Computed values

At the GGA-PBEsol level, Ga substituting for Ge (site 2 of 3) in Sn2Ge3Si7 (Pm) (1 in 6) (remark: doubtful) shows a substitution energy E_sub of 0.20 eV.
At the DFT-LDA level, the Au_In defect in rock salt InP (Fm-3m, No. 225) (site fraction 1/27) (remark: doubtful: it includes the strain energy of another functional's geometry) shows a substitution energy E_sub of 0.55 eV.
At the TM level, the F_N defect in rock salt MnN (site fraction 1/16) (remark: not the ground state; doubtful: it includes the strain energy of another functional's geometry) shows a substitution energy E_sub of -1.44 eV.
According to r2SCAN meta-GGA, the Hf_Zr defect (site 2 of 2) in Mo1 N2 Zr1 (R-3, No. 148) (site fraction 1/12) (remark: doubtful) has a substitution energy E_sub of -0.07 eV.
According to GGA-PBEsol, the Li_Ag defect in Ag1 Ga2 Se4 (P-42m, No. 111) (site fraction 1/4) has a substitution energy E_sub of -1.60 eV.
At the HSE06 hybrid DFT level, As substituting for Si (site 4 of 5) in Si4C (C2) (1 in 32) (remark: doubtful: it includes the strain energy of another functional's geometry) shows a substitution energy E_sub of 1.68 eV.
According to HSE06 hybrid DFT, the Ge_Si defect in Ga1 Si1 Ti6 (P-6m2, No. 187) (site fraction 1/6) has a substitution energy E_sub of 0.18 eV.
At the BEEF-vdW level, the Ca_Y defect in Cu1 Ru1 Y1 (C2/m, No. 12) (site fraction 1/12) (remark: doubtful: it includes the strain energy of another functional's geometry) shows a substitution energy E_sub of 0.67 eV.